Calculated properties

With B3LYP, we obtain for SnBrF (Pnma) a V/N of 56.7 Å³/atom. Calculations on RbIrNbO₆ (No. 3) with HSE06 yield a calculated energy band gap of 1.66 eV. Calculations on Gd₂Mn₂O₇ (No. 227) with r2SCAN yield an E_f of -2.87 eV per atom. Calculations on double perovskite tricalcium tungstate(010) with r2SCAN+U yield an ionisation energy of 6.02 eV. Calculations on LiTaIr2 (Fm-3m) with r2SCAN yield an E_f of -0.68 eV per atom. With Boltzmann equation in PET-MAD, on a structure that the potential relaxed and DFT didn't, we obtain for GaAl₂SbAs₂ (No. 156) (temperature: 300) an average phonon thermal conductivity at 300 K from Boltzmann transport with an ML potential of 30.32 W/m-K, a κL along the highest-κL direction (BTE, MLIP, 300 K) of 36.52 W/m-K, a smallest principal value of the MLIP-based BTE lattice thermal conductivity tensor at 300 K of 17.90 W/m-K, a ratio of maximum to minimum directional lattice thermal conductivity at 300 K from the Boltzmann transport equation with a machine learning interatomic potential of 2.04, an average isotopically pure lattice thermal conductivity at 300 K (BTE, machine-learning potential) of 30.67 W/m-K and a MLIP-BTE average phonon linewidth normalized by frequency at 300 K of 0.45 %. Calculations on Sb₈O₈BrCl₃F₄ (No. 1) with r2SCAN+rVV10 yield a V/N of 19.2 Å³/atom. With r2SCAN, we obtain for ScPtAl(101) (No. 62) a workfunction of 3.65 eV. Calculations on La₅NdAl₆O₁₈ (No. 150) with r2SCAN, from the elastic constants yield a longitudinal elastic wave velocity of the polycrystalline aggregate of 7.36 km s⁻¹, a shear-wave speed in the polycrystal of 4.19 km s⁻¹ and a Debye temperature (TD) derived from the elastic tensor of 618 K. Calculations on Mg₃(SO₄)₂(OH)₂ (No. 96) with r2SCAN yield a bulk modulus of 86 GPa. Calculations on TaW₄H (No. 63) with r2SCAN+D4 yield an E_f of 0.09 eV per atom. Calculations on SbAsSe₃ (No. 14) with r2SCAN yield a V/N of 29.8 Å³/atom. With Boltzmann equation in r2SCAN, we obtain for Be₃SiAs₂Se₂ (No. 115) (temperature: 300, grain: 20) a direction-averaged lattice contribution to the thermal conductivity at 300 K from Boltzmann transport theory at the r2SCAN level of 80.52 W/m-K, a lowest directional κL at 300 K (r2SCAN, phonon BTE) of 60.67 W/m-K, a ratio of κL in the most conductive direction to that in the least conductive at 300 K (Boltzmann transport, r²SCAN) of 1.49, an average phonon broadening relative to mode frequency at 300 K from the BTE with the r2SCAN functional of 0.23 %, a proportion of κL due to wave-like phonon tunnelling at 300 K (Boltzmann equation, r2SCAN) of 0.09 % and a r²SCAN κl,avg at T = 300 K and grain size d = 20 nm of 10.16 W/m-K. With r2SCAN, we obtain for ScMnFe4 (F-43m) a G of 18 GPa and a Young modulus of 51 GPa. With r2SCAN+U, we obtain for Zr7Ti2O9 (P-62m) a maximum on-site magnetic moment of 0.83 Bohr magnetons, a magnetic polarization J of 0.00 T, an absolute value of the spin polarization at EF of 0.00 % and an energy of the lowest non-ferromagnetic order relative to the ferromagnetic state of -99 meV per magnetic atom. Calculations on Cs₅TlSc₂(BO₃)₄(0001) (No. 164) with r2SCAN yield an ionisation energy of 1.63 eV. Calculations on ZnPtO2 (P-4m2) (temperature: 300) with HSE06 yield a HSE06 lattice thermal conductivity κ_lat in the c direction at 300 K from the phonon Boltzmann equation of 22.03 W/m-K. Calculations on YCuO₃ (No. 62) with r2SCAN+U+rVV10 yield a bulk modulus of 148 GPa. With HSE06, we obtain for Ag3Ge5P6 (I-43m) a calculated energy band gap of 0.93 eV. Experimentally, it has a band gap of 0.76 eV (single crystal, p-type). Calculations on Ag2MgSiTe4 (Pc) with r2SCAN yield an E_f of -0.35 eV per atom. Calculations on PdAu₂SiSe₄ (No. 72) with r2SCAN+rVV10 yield an E_f of -0.29 eV per atom. With r2SCAN, we obtain for BiScO3 (Pnma) a bulk modulus of 160 GPa. With r2SCAN, we obtain for Sn₂IrO₆ (No. 136) a G of 94 GPa and a Young modulus of 247 GPa. Calculations on Ti4InC3 (P63/mmc) with r2SCAN yield an E_f of -0.91 eV per atom. With r2SCAN, we obtain for CsKAl₂O₄ (No. 29) a total magnetic moment per atom of 0.00 Bohr magnetons per atom. Calculations on high-pressure orthorhombic tungsten dioxide with r2SCAN+U yield an E_f of -1.92 eV per atom. When WO2 (P21/c) is measured, the formation enthalpy is -570 kJ/mol (298 K). With r2SCAN+rVV10, we obtain for ottemannite tin sesquisulfide an a-axis lattice thermal conductivity at 300 K (r2SCAN, phonon BTE) of 0.97 W/m-K, a lattice contribution to the thermal conductivity along b at 300 K (Boltzmann transport, r2SCAN meta-GGA) of 4.51 W/m-K, a lattice thermal conductivity along [001] at 300 K obtained by solving the BTE with r2SCAN force constants of 0.77 W/m-K, a phonon mean free path at which the normalized cumulative κL reaches 0.5 (BTE with r2SCAN, T = 300 K) of 13.9 nm, an isotopically pure average lattice thermal conductivity at 300 K (r2SCAN, BTE) of 2.13 W/m-K and a four-phonon (4ph) share of scattering among the phonons responsible for heat transport at 300 K from the Peierls–Boltzmann equation in r2SCAN of 11.7 %. With HSE06, we obtain for HgZnSi₂P₄ (No. 82) a calculated minimum direct band gap of 2.22 eV, a calculated band gap with SOC of 2.18 eV, a D_calc of 4.62 g cm⁻³ and an E_hull (compound itself excluded from the hull) of 5 meV per atom. Calculations on Cu₅InS₄ (No. 61) (temperature: 300) with Boltzmann equation in PET-MAD, on a structure that the potential relaxed and DFT didn't yield a MLIP-BTE average phonon linewidth normalized by frequency at 300 K of 15.38 %. Calculations on P-gold monobromide with HSEsol yield a total magnetic moment per atom of 0.00 Bohr magnetons per atom. Calculations on Pd5SnGe2 (I4/mcm) with r2SCAN yield a bulk modulus of 152 GPa. With r2SCAN+rVV10, with independent particles, we obtain for MgRhBi (No. 46) an extinction coefficient κ of the film at a wavelength of 193 nm of 2.03, a film refractive index at 193 nm of 1.40 and a layer thickness d (OD = 3, λ = 193 nm) of 54 nm.